Computed values

Q: What does r²SCAN+rVV10 give for a wurtzite Al0.67Sc0.33N(0001) film sandwiched between Ti-terminated TiN(111) electrodes under short-circuit conditions (8 cation planes thick, ordered alloy with zigzag chains of the rarer cation, rock-salt TiN strained to fit the film, single domain, with 1/3 O added for each outermost cation at its top interface, polarized away from the top interface, at the interface that the polarization points toward) (remark: not checked against measurements; the electrode is strained by up to 5.6%; an interface reacted)?
A: The areal density of contacts from the film's Sc to the electrode's Ti is 25.3 per nm², the shortest length of contacts from the film's Sc to the electrode's Ti is 2.77 Å, the mean length of contacts from the film's Sc to the electrode's Ti is 3.69 Å, the areal density of contacts from the film's Al to the electrode's Ti is 21.7 per nm², the shortest length of contacts from the film's Al to the electrode's Ti is 3.02 Å and the mean length of contacts from the film's Al to the electrode's Ti is 3.04 Å.